[r²SCAN+rVV10] In₄Br₇ (R3̄m, rhombohedral): first-order pressure coefficient of the electronic gap = -124 meV/GPa, theoretical band-gap deformation potential dE_g/d ln V = 1.79 eV, K = 14.5 GPa